First-principles data

| Compound | Symmetry | System | Functional | Volume [Å³/atom] |
|---|---|---|---|---|
| intermetallic CsRb₂Au₃Bi₂ | R3̄m | - | PET-OMAD-S+D3(BJ) (machine-learned potential) | 30 |
| intermetallic Cu₆InGa | P6̄m2 | - | SCAN+rVV10 | 13 |
| SnGeCO₆ | P312 | - | SOGGA11 | 9 |
| intermetallic Ti₂TaNbCu₈ | C2/m | +1% (010) biaxial strain | PET-OMAD-S (machine-learned potential) | 13 |
| potassium lithium titanium sulfide (K₂Li₂TiS₄) | C222 | - | DFT-r2SCAN | 24 |
| intermetallic RhPt₂Cd | C2/m | - | r2SCAN+rVV10+SOC | 15 |
| intermetallic RhAgCu₂ | Fm3̄m | - | rev-vdW-DF2 | 14 |
| intermetallic HfIrCu | Cmcm | - | PET-OMat-S (machine-learned potential) | 16 |
| KNaLi₂Be₄Sb₄ | C2/m | - | PET-OMAD-S (machine-learned potential) | 20 |
| intermetallic Ag₂ZnGa | I4̄m2 | - | DFT-r2SCAN | 16 |
| intermetallic NiRh₂Ga₃ | P4/mmm | - | DFT-HSE06 | 13 |
| Sn₂PAs | R3m | - | DFT (LDA) | 30 |